Computed values

1. CrNF (Cmmm): HSE06 calculated band gap 0.00 eV
2. titanium diselenide, 2D sheet, parallel-stacked bilayer, Se on top of Ti: r²SCAN+D3(BJ) calculated band gap 0.00 eV
3. MoSSe, 2D sheet, parallel-stacked bilayer, S on top of Mo: HSE06 calculated band gap 1.44 eV
4. ordered In0.5Ga0.5Te, 2D sheet, bilayer, one layer rotated by 180°, Te directly above Te: HSE06@PBE calculated band gap 1.67 eV
5. In2Al2SbAs2P (Pmm2), 1 + 1 superlattice: PBE calculated band gap 0.39 eV
6. orthorhombic K2PtS2 (Immm): GW (G0W0 from PBEsol) calculated band gap 2.65 eV
7. cubic silver oxide (Fm-3m): LDA (VWN) calculated band gap 0.00 eV; vs measured: Ag2O (Pn-3m): band gap = 1.4 eV (direct, approximate)
8. monoclinic Cd4Zn2Se3S3 (Pm), superlattice, 1/1 stacking: HSE03 calculated band gap 1.73 eV